Calculated properties

With rev-vdW-DF2, we obtain for an ordered monolayer of the phosphonic acid C4H11O3P (R-PO(OH)2 → RPO3H* + ½ H2, R = butyl) on pristine Al(111) (3.63 molecules per square nanometre, with 1 in the computational cell) a tail gauche bond count of 0 per cell, a number of adsorbate–surface bonds averaged over the molecules of 2 per molecule and an average O(molecule)–Al(surface) bond distance of 1.94 Å.
With rev-vdW-DF2, we obtain for an ordered monolayer of the sulfonic acid C8H18O3S (R-SO3H → RSO3* + H*, R = octyl, H* on a surface anion) on bare tetragonal SrTiO3(001), SrO-ended (2.2 molecules per nm², 2 per cell) a tail gauche bond count of 0 per cell, a number of adsorbate–surface bonds averaged over the molecules of 3 per molecule and an average O(molecule)–Sr(surface) bond distance of 2.66 Å.
With rev-vdW-DF2, we obtain for an ordered monolayer of the carboxylic acid C7H5F9O2 (R-COOH → RCOO* + ½ H2, R = 1H,1H,2H,2H-perfluorohexyl) on bare Pt(111) (3.75 molecules per nm², 1 per cell) a tail gauche bond count of 0 per cell, a number of adsorbate–surface bonds averaged over the molecules of 2 per molecule and an average O(molecule)–Pt(surface) bond distance of 2.13 Å.
Calculations on an ordered monolayer of the thiol C8H18S (R-SH → RS* + ½ H2, R = octyl) on bare ZrN(100) surface (3.82 molecules per square nanometre, with 2 in the computational cell) with rev-vdW-DF2 yield a tail gauche bond count of 0 per cell, a number of adsorbate–surface bonds averaged over the molecules of 2 per molecule and an average S(molecule)–Zr(surface) bond distance of 2.74 Å.
With rev-vdW-DF2, we obtain for an ordered monolayer of the carboxylic acid C12H24O3 (R-COOH → RCOO* + H*, R = 11-hydroxyundecyl, H* on a surface anion) on clean anatase TiO₂(101) surface (3.45 molecules per square nanometre, with 2 in the computational cell) a tail gauche bond count of 0 per cell, a number of adsorbate–surface bonds averaged over the molecules of 1.5 per molecule and an average O(molecule)–Ti(surface) bond distance of 2.04 Å.
Calculations on an ordered monolayer of the alcohol C18H38O (R-OH → RO* + ½ H2, R = octadecyl) on bare NiAl(110) surface (4.33 molecules per square nanometre, with 1 in the computational cell) with rev-vdW-DF2 yield a tail gauche bond count of 0 per cell, a number of adsorbate–surface bonds averaged over the molecules of 2 per molecule and an average O(molecule)–Al(surface) bond distance of 1.98 Å.
Calculations on an ordered monolayer of the sulfonic acid C18H38O3S (R-SO3H → RSO3* + ½ H2, R = octadecyl) on bare TiN(100) surface (3.2 molecules per square nanometre, with 2 in the computational cell) with rev-vdW-DF2 yield a tail gauche bond count of 0 per cell, a number of adsorbate–surface bonds averaged over the molecules of 2 per molecule and an average O(molecule)–Ti(surface) bond distance of 2.10 Å.
Calculations on an ordered monolayer of the alkyne C10H18 (Ge-H* + R-C≡CH → Ge-CH=CHR*, R = octyl) on Ge(111), with one H on each top Ge atom (4.81 molecules per nm², 2 per cell) with rev-vdW-DF2 yield a tail gauche bond count of 0 per cell, a number of adsorbate–surface bonds averaged over the molecules of 1 per molecule and an average C(molecule)–Ge(surface) bond distance of 1.96 Å.
Calculations on an ordered monolayer of the thiol C11H25NS (R-SH → RS* + H*, R = 11-aminoundecyl, H* on a surface anion) on unpassivated (110) face of rutile-structured SnO₂ (4.66 molecules per square nanometre, with 2 in the computational cell) with rev-vdW-DF2 (remark: sensitive to the slab's thickness) yield a tail gauche bond count of 0 per cell, a number of adsorbate–surface bonds averaged over the molecules of 1 per molecule and an average S(molecule)–Sn(surface) bond distance of 2.54 Å.
With rev-vdW-DF2, we obtain for an ordered monolayer of the sulfonic acid C4H10O3S (R-SO3H → RSO3* + H*, R = butyl, H* on a surface anion) on bare AlN(10-10) surface (4.32 molecules per square nanometre, with 2 in the computational cell) a tail gauche bond count of 0 per cell, a number of adsorbate–surface bonds averaged over the molecules of 1.5 per molecule and an average O(molecule)–Al(surface) bond distance of 1.83 Å.
With rev-vdW-DF2, we obtain for an ordered monolayer of the carboxylic acid C19H38O2 (R-COOH → RCOO* + ½ H2, R = octadecyl) on bare θ-TaN(0001), ending in Ta (5.38 molecules per nm², 2 per cell) (remark: a carboxylate has bent over, and binds through its carbon too) a tail gauche bond count of 0 per cell, a number of adsorbate–surface bonds averaged over the molecules of 3.5 per molecule, an average O(molecule)–Ta(surface) bond distance of 2.04 Å and an average C(molecule)–Ta(surface) bond distance of 2.44 Å.